monoclinic hafnium dioxide, Zr$_\text{Hf}$–Cu$_\text{i}$ center, charge +2, spin 1/2, about C1 symmetry, nucleus: Cu with 4 O at 1.90 to 1.91 Å and 2 Hf at 2.55 Å, part of the defect and with the most spin by HSE06 (remark: transition-metal guests' couplings missed their lab check; much of the isotropic part may be the PAW potential's error; the orbital term is left out, and may be large) -> A$_{iso}$(⁶³Cu) -375 MHz